Computed values

r2SCAN predicts that a substitutional bismuth impurity at the tantalum site (Bi_Ta) in CoTa2 [I4/mcm, no. 140] (1 in every 16 substituted) has a cell parameter a of 6.115 Å, a lattice parameter c of 4.988 Å, a mean dopant–neighbour distance over the 15 closest atoms of 3.041 Å and a change in average atomic volume of 1.622 %.

r2SCAN+rVV10 gives the (110) surface of Pt2FeW [P4/mmm, no. 123] (3.8-Å-thick slab) (remark: doubtful) a degree of spin polarisation around E_F of -23.52 %.

r2SCAN+rVV10 predicts that a neutral missing cobalt atom (V_Co) (site 2 of 4) in Co8W2NbTa [P3m1, no. 156] (relative to the pure elements, supercell of 36 atoms) (remark: doubtful: it includes the strain energy of another functional's geometry) has a defect formation energy of -1.4 eV.

RPA@r2SCAN predicts that Sn2SiTe3S [Cm] has a ΔE_f of -0.2 eV per atom.

WC predicts that AgSbF4 [P4/mmm, no. 123] has a second-order elastic constant C44 of 17.38 GPa, a polycrystalline Poisson's ratio ν (Hill average) of 0.367, a longitudinal sound velocity v_l (polycrystalline) of 4.497 km s⁻¹, an isotropic aggregate V_S of 2.062 km s⁻¹ and an elastic Debye temperature θ_D of 283.0 K.

PBEsol predicts that a neutral missing selenium atom (V_Se) in NpOSe [P4/nmm, no. 129] (24-atom simulation cell) has a net spin magnetisation per cell of 26 μ_B and a maximum atom-resolved spin moment of 2.869 μ_B.

N12 gives the (100) surface of Ta3Mo [C2/m] (9.2 Å film) (remark: doubtful: it includes the strain energy of another functional's geometry) a specific surface energy of 2.8 J m-2.

r2SCAN gives a substitutional gallium impurity at the tin site (Ga_Sn) (site 2 of 8) in ordered Sn0.5Ge0.1875Si0.3125 [Pm, no. 6] (1 in every 16 substituted) a substitutional energy of -0.3 eV.